compound	space group	method	result
RaPtO3	P63mc	r2SCAN + SOC	valence spin splitting 24 meV; conduction spin splitting 1 meV
CeS2I2	P-1	r2SCAN + SOC	valence spin splitting 0.00 meV; valence spin splitting coefficient α 0.00 eV Å; conduction spin splitting 0.00 meV; conduction spin splitting coefficient α 0.00 eV Å
lithium cadmium indium sulfide LiCd2InS4	Cm	r2SCAN + SOC	valence spin splitting 0.00 meV; valence spin splitting coefficient α 0.08 eV Å; conduction spin splitting 0.00 meV
C26H26BrN3O3	P1	r2SCAN + SOC	valence spin splitting 1 meV; conduction spin splitting 0.00 meV
C15H15BrO3	P21	r2SCAN + SOC	valence spin splitting 1 meV; conduction spin splitting 0.00 meV
rubidium thallium palladium bromide RbTlPdBr4	Pmmm	r2SCAN + SOC	valence spin splitting 0.00 meV; valence spin splitting coefficient α 0.00 eV Å; conduction spin splitting 0.00 meV; conduction spin splitting coefficient α 0.00 eV Å
BiLaO2Br2	P4mm	r2SCAN + SOC	valence spin splitting 30 meV; valence spin splitting coefficient α 0.24 eV Å; conduction spin splitting 60 meV; conduction spin splitting coefficient α 0.93 eV Å
Y2SnSe4	Fd-3m	r2SCAN + SOC	valence spin splitting 0.00 meV; valence spin splitting coefficient α 0.00 eV Å; conduction spin splitting 0.00 meV; conduction spin splitting coefficient α 0.00 eV Å
C4H12AgNS5	Cc	r2SCAN + SOC	valence spin splitting 1 meV; conduction spin splitting 3 meV
rubidium rhodium selenide RbRhSe2	R-3m	r2SCAN + SOC	valence spin splitting 0.00 meV; valence spin splitting coefficient α 0.00 eV Å; conduction spin splitting 0.00 meV; conduction spin splitting coefficient α 0.00 eV Å
CaCd3C4O12	R32	r2SCAN + SOC	valence spin splitting 0.00 meV; conduction spin splitting 0.00 meV
BiF5	I4/m	r2SCAN + SOC	valence spin splitting 0.00 meV; valence spin splitting coefficient α 0.00 eV Å; conduction spin splitting 0.00 meV; conduction spin splitting coefficient α 0.00 eV Å
sodium strontium scandium chloride NaSrScCl6	P-31c	r2SCAN + SOC	valence spin splitting 0.00 meV; valence spin splitting coefficient α 0.00 eV Å; conduction spin splitting 0.00 meV; conduction spin splitting coefficient α 0.00 eV Å
rubidium indium sulfide Rb3InS3	C2/m	r2SCAN + SOC	valence spin splitting 0.00 meV; valence spin splitting coefficient α 0.00 eV Å; conduction spin splitting 0.00 meV; conduction spin splitting coefficient α 0.00 eV Å
C6H6ClN	P21/c	r2SCAN + SOC	valence spin splitting 0.00 meV; valence spin splitting coefficient α 0.00 eV Å; conduction spin splitting 0.00 meV; conduction spin splitting coefficient α 0.00 eV Å
francium rubidium bromide FrRb2Br3	P-3m1	r2SCAN + SOC	valence spin splitting 0.00 meV; valence spin splitting coefficient α 0.00 eV Å; conduction spin splitting 0.00 meV; conduction spin splitting coefficient α 0.00 eV Å